Computed values

| Crystal | Symmetry | Case | Method | Remark | Result |
|---|---|---|---|---|---|
| Bi₃S₃O₂ | I4/mmm, No. 139 | +0.8% biaxial strain in the (001) plane | r2SCAN+D4 | - | theoretical band gap 0.55 eV |
| La2ZnCu | Amm2 | - | PET-OMat-S (machine-learned potential) | - | shear modulus (Hill average) 10.01 GPa; Young's modulus (Hill average) 27.84 GPa; Poisson's ratio (Hill average) 0.391; longitudinal speed of sound in a polycrystal 2.933 km/s; transverse speed of sound in a polycrystal 1.240 km/s; elastic Debye temperature 141.0 K |
| Fr₂CuAgS₄ | Amm2, No. 38 | - | HISS | - | theoretical band gap 1.90 eV |
| IrGe | P4/nmm, No. 129 | - | MACE-MPA-0 (machine-learned potential) | without LO-TO splitting | highest zone-center phonon frequency 196 cm⁻¹ |
| CsPb₂F₅ | I4/mmm, No. 139 | -0.8% uniaxial strain along [100] | WC | - | theoretical smallest direct gap 3.551 eV |
| TiRhAg2 | I4/mmm | - | r²SCAN | - | density 9.726 g/cm³; mean distance to the nearest neighbour 2.649 Å; lattice constant a 3.747 Å; lattice constant c 8.914 Å; mean distance from the Ag site to its 12 nearest neighbours 2.824 Å |
| Zr₂S₃Te | P3m1, No. 156 | on the lattice of Pt2S3Te | rVV10 | - | lowest optical phonon at the zone centre (negative if imaginary) 68.90 cm⁻¹ |
| NaGaGeSe₃S | P1, No. 1 | - | PET-OMAD-S (machine-learned potential) | - | bulk modulus 22 GPa |